Calculated properties

Within MACE-MPA-0 (machine-learned potential), V2PdAuNi8 (P-4m2) is found to have a lowest ω_opt(Γ) (< 0 if imaginary) of 72.84 cm^-1.

BeCu2PbSe4 (I-42m) was studied in PET-OMAD-S (machine-learned potential), where its lowest ω_opt(Γ) (< 0 if imaginary) equals 58.20 cm^-1.

Cd3MnS3Se (#123) was studied in PET-OMat-S (machine-learned potential) (remark: not the ground state), where its lowest ω_opt(Γ) (< 0 if imaginary) equals -81.01 cm^-1.

Ba3ZnAs2O (#123) was studied in SevenNet-l3i5 (machine-learned potential), where its lowest ω_opt(Γ) (< 0 if imaginary) equals -132.8 cm^-1.

Within PET-OMat-S (machine-learned potential), Cu3Pb (#139) is found to have a lowest ω_opt(Γ) (< 0 if imaginary) of 74.75 cm^-1.

Within DFT-r2SCAN, CuIn3P2Te2 (P-4m2) is found to have a lowest ω_opt(Γ) (< 0 if imaginary) of 50.00 cm^-1.

Within PET-OMat-S (machine-learned potential), TiCuB (#160) is found to have a lowest ω_opt(Γ) (< 0 if imaginary) of 97.03 cm^-1.

CsGeBiI6 (#149) was studied in PET-OMAD-S (machine-learned potential), where its lowest ω_opt(Γ) (< 0 if imaginary) equals 12.97 cm^-1.

Within SevenNet-l3i5 (machine-learned potential), Rh8Cu (#139) is found to have a lowest ω_opt(Γ) (< 0 if imaginary) of 110.5 cm^-1.

V7Cu (#139) was studied in DFT-PBEsol, where its lowest ω_opt(Γ) (< 0 if imaginary) equals 158.5 cm^-1.

Within DFT-PBEsol, Ca2GaSe4 (#14) (constrained to the Ba2GaSe4 lattice) is found to have a lowest ω_opt(Γ) (< 0 if imaginary) of 18.69 cm^-1.

Within DFT-r2SCAN, CuSnCl3 (#6) is found to have a lowest ω_opt(Γ) (< 0 if imaginary) of 18.05 cm^-1.